* isolated Al adatom on strained Pt(111) (in-plane ε_xx = ε_yy = −1.5%): r2SCAN+rVV10 (remark: the program warned about an electronic state) distance to the nearest Pt atom (at the easiest hop's saddle) 2.34 Å, height above the clean surface's outermost atom (at the easiest hop's saddle) 1.84 Å, Bader charge (at the easiest hop's saddle) 1.43 e, magnitude of its Hirshfeld spin moment (at the easiest hop's saddle) 0.00 μB